{"formula": "bare W(110)", "case": "C atom (in C5H7CuO2; bonded to O and 2 C, and to W of the surface) of the adsorbed product of the step Cu(acac)2 → Cu(acac)* + acac*, coverage 0.88 per nm²", "xc": "r2SCAN+rVV10", "remark": "the product may have lower forms", "bond length C-O [Å]": 1.44, "shortest bond length C-C [Å]": 1.51, "longest bond length C-C [Å]": 1.56, "bond length C-W (to the surface) [Å]": 2.24, "height above the adsorbate-free surface's top heavy atom [Å]": 2.1}
{"formula": "pristine TiN (100) facet", "case": "C atom (in CO; bonded to O, and to Ti of the surface) of the adsorbed product of the step W(CO)6 → W(CO)5* + CO*, surface concentration Γ = 0.86 nm⁻²", "xc": "r2SCAN+rVV10", "remark": "the program warned about the relaxation's electronic state; the product may have lower forms", "bond length C-O [Å]": 1.13, "bond length C-Ti (to the surface) [Å]": 2.18, "height above the adsorbate-free surface's top heavy atom [Å]": 2.1}